Computed values

Sn2InPt2RuY3 in Amm2, No. 38 | r2SCAN | Fermi-level DOS projected onto Sn 5p orbitals (per eV per Sn atom) 0.51
Nb4CrSi3 in I4/mcm | r2SCAN | Fermi-level DOS projected onto Nb 4d orbitals (per eV per Nb atom) 0.54 | Fermi-level DOS projected onto Cr 3d orbitals (per eV per Cr atom) 0.51 | Fermi-level DOS projected onto Si 3p orbitals (per eV per Si atom) 0.11
Pd4NiLa2Sb3 in P-4m2, No. 115 | r2SCAN | Fermi-level DOS projected onto La 5d orbitals (per eV per La atom) 0.59 | Fermi-level DOS projected onto La 4f orbitals (per eV per La atom) 0.088 | Fermi-level DOS projected onto Ni 3d orbitals (per eV per Ni atom) 1.60 | Fermi-level DOS projected onto Pd 4d orbitals (per eV per Pd atom) 0.28 | Fermi-level DOS projected onto Sb 5s orbitals (per eV per Sb atom) 0.023 | Fermi-level DOS projected onto Sb 5p orbitals (per eV per Sb atom) 0.37
InRhGd in P-62m, No. 189 | r2SCAN | Fermi-level DOS projected onto Gd 5d orbitals (per eV per Gd atom) 0.63 | Fermi-level DOS projected onto Gd 4f orbitals (per eV per Gd atom) 0.042 | Fermi-level DOS projected onto Rh 4d orbitals (per eV per Rh atom) 0.43 | Fermi-level DOS projected onto In 5s orbitals (per eV per In atom) 0.038 | Fermi-level DOS projected onto In 5p orbitals (per eV per In atom) 0.56
Y2MgBi in P4/mmm | r²SCAN+rVV10 | Fermi-level DOS projected onto Y 4d orbitals (per eV per Y atom) 0.23 | Fermi-level DOS projected onto Bi 6s orbitals (per eV per Bi atom) 0.017 | Fermi-level DOS projected onto Bi 6p orbitals (per eV per Bi atom) 0.017
Ga4InPt3La2 in P-4m2, No. 115 | r2SCAN | Fermi-level DOS projected onto Ga 4p orbitals (per eV per Ga atom) 0.45
Hf2Ni2Sb in P4/mbm | r2SCAN | Fermi-level DOS projected onto Hf 5d orbitals (per eV per Hf atom) 0.42 | Fermi-level DOS projected onto Ni 3d orbitals (per eV per Ni atom) 0.20 | Fermi-level DOS projected onto Sb 5s orbitals (per eV per Sb atom) 0.018 | Fermi-level DOS projected onto Sb 5p orbitals (per eV per Sb atom) 0.099
MnRh6Pd in P4/mmm | r2SCAN | Fermi-level DOS projected onto Mn 3d orbitals (per eV per Mn atom) 0.77 | Fermi-level DOS projected onto Rh 4d orbitals (per eV per Rh atom) 1.55 | Fermi-level DOS projected onto Pd 4d orbitals (per eV per Pd atom) 0.90
CuNi8Y3 in R3m, No. 160 | r2SCAN | Fermi-level DOS projected onto Y 4d orbitals (per eV per Y atom) 0.32 | Fermi-level DOS projected onto Ni 3d orbitals (per eV per Ni atom) 0.71 | Fermi-level DOS projected onto Cu 3d orbitals (per eV per Cu atom) 0.063
NbVMo in Imma | r2SCAN | Fermi-level DOS projected onto Nb 4d orbitals (per eV per Nb atom) 0.35 | Fermi-level DOS projected onto V 3d orbitals (per eV per V atom) 0.59 | Fermi-level DOS projected onto Mo 4d orbitals (per eV per Mo atom) 0.30
Ir4NdB4 in P4_2/n, No. 86 | r2SCAN | Fermi-level DOS projected onto Nd 5d orbitals (per eV per Nd atom) 0.29 | Fermi-level DOS projected onto Ir 5d orbitals (per eV per Ir atom) 0.36 | Fermi-level DOS projected onto B 2p orbitals (per eV per B atom) 0.095
CaNi3PtB in P6/mmm | r2SCAN | Fermi-level DOS projected onto Ca 3d orbitals (per eV per Ca atom) 0.12 | Fermi-level DOS projected onto Ni 3d orbitals (per eV per Ni atom) 0.39 | Fermi-level DOS projected onto Pt 5d orbitals (per eV per Pt atom) 0.45 | Fermi-level DOS projected onto B 2p orbitals (per eV per B atom) 0.18